First-principles data

According to PET-OMat-S (machine-learned potential), Ag4GdLi3 (space group #229) (remark: doubtful: the cell and its end members may not have kept one structure) has an excess enthalpy over a mechanical mixture of Pm-3m GdAg and Pm-3m LiAg of 109.6 meV/atom. At the PBEsol level, Fe2As (space group P4/nmm) shows a density of states within about 0.4 eV of the Fermi energy of 0.993 states/eV per atom, a degree of spin polarisation around EF of -52.73 % and a largest local spin magnetic moment μ_spin of 2.175 μ_B. In the lab, Fe2As (P4/nmm) shows an ordered moment of 2.05 μB (Cu2Sb type, for Fe, site M(II)).